| Crystal | Symmetry | System | expt. | Method | Result |
|---|---|---|---|---|---|
| EuNaPO4 | P1 | - | - | r2SCAN meta-GGA | mass per unit volume 5.00 g/cc; energy above the convex hull of competing phases 22 meV per atom; cohesion energy 5.38 eV atom⁻¹ |
| Sr2NiIr3 | P63/mmc | - | - | r2SCAN meta-GGA | mass per unit volume 12.04 g/cc; cohesion energy 5.16 eV atom⁻¹; DOS at E_F 0.579 per eV per atom |
| Chevrel Mo3Se4 | - | - | density = 6.81 g/cm³ (rhombohedral Chevrel phase) | GGA-PBEsol | mass per unit volume 6.93 g/cc; DOS at E_F 0.76 per eV per atom |
| cubic perovskite RuBaO3 | Pm-3m | - | - | r2SCAN meta-GGA | mass per unit volume 7.35 g/cc; energy above the convex hull of competing phases 28 meV per atom; cohesion energy 5.39 eV atom⁻¹ |
| Os2Re3V3B4 | P1 | nonmagnetic calculation | - | r2SCAN meta-GGA | mass per unit volume 14.33 g/cc; cohesion energy 6.94 eV atom⁻¹; DOS at E_F 0.54 per eV per atom |
| NaAuTe | P63/mmc | - | - | HSEsol | mass per unit volume 7.44 g/cc; energy above the convex hull of competing phases -11 meV per atom |
| Fe2CsF7 | P4/mmm | - | - | r²SCAN+U | mass per unit volume 3.96 g/cc; energy above the convex hull of competing phases 5 meV per atom |
| KCuO | I4/mmm | - | KCuO (KAgO type, I-4m2): density = 3.27 g/cm³ (directly measured density) | GGA-PBE | mass per unit volume 3.20 g/cc; energy above the convex hull of competing phases -60 meV per atom; cohesion energy 3.49 eV atom⁻¹ |
| Sc4S6O23 | P1 | - | - | r2SCAN meta-GGA | mass per unit volume 2.59 g/cc; cohesion energy 5.22 eV atom⁻¹ |
| La3Cu4ThO12 | Im-3 | - | - | r2SCAN meta-GGA | mass per unit volume 7.96 g/cc; energy above the convex hull of competing phases 88 meV per atom; cohesion energy 5.69 eV atom⁻¹; DOS at E_F 0.21 per eV per atom |
| SiHI2F | P21/m | - | - | r²SCAN+D4 | mass per unit volume 3.37 g/cc |
| Tc2NiBe3 | P63/mmc | - | - | r2SCAN meta-GGA | mass per unit volume 7.75 g/cc; cohesion energy 5.16 eV atom⁻¹; DOS at E_F 0.557 per eV per atom |